Calculated properties

Crystal, System, Theory, Remark, "EB(Cu 2p3/2) (EF = 0, calibrated to one experimental line) [eV]", Copper 2p3/2 core-electron binding energy shift (ΔCEBE) from the same level in the substrate [eV]
clean (111) surface of copper, "surface Cu atom (bonded to 9 Cu, and to N of the adsorbate; 0.2 Å above the adsorbate-free surface's top heavy atom) beside intact adsorbed HNMe2, θ = 1.14 nm⁻²", RPBE ΔSCF on r2SCAN+rVV10 geometries, "its lab check passed, but had no case like this", 932.49, -0.32